GFN1-xTB (tight binding) predicts that GaB7N8 (Imm2) (at 1.5 GPa) has a volume per atom of 9.6 Å³/atom.